Calculated properties

Zn₁₁Ca (I4₁/amd), Hg_{Zn} (site 3 of 3), substituted fraction x = 1/22
functional: r²SCAN+D3(BJ)
remark: doubtful: it includes the strain energy of another functional's geometry
substitution energy: 0.44 eV

Hf5Zr2N7 (I4/mmm)
functional: DFT-PBEsol
bulk modulus K: 280 GPa

CuPt₅Mg₄ (P4/mmm), (101) surface plane, 11.6-Å-thick slab
functional: DFT-r2SCAN
work function Φ: 3.83 eV

AlNb₄GeC₂ (P-6m2), (11-20) surface plane, 4.7-Å-thick slab
functional: rev-vdW-DF2
work function Φ: 4.10 eV

Pd₄W (R-3m), (10-11) surface plane, 7.1-Å-thick slab
functional: DFT-HSE06
calculated band gap: 0.00 eV

ordered Mg₀.₂Cd₀.₈O (I4/mmm), (110) surface plane, 4.6-Å-thick slab
functional: DFT-r2SCAN
calculated direct band gap: 1.233 eV

TiSi (Cmcm), (010) surface, 18.6 Å film
functional: DFT-HSE06
N(E) within ~0.2 eV of EF: 0.462 states/eV per atom

ordered Hf₀.₅Zr₀.₅H₂S₂ (C2/m)
functional: GLLB-SC
remark: doubtful
CBM effective mass: 0.69 m_0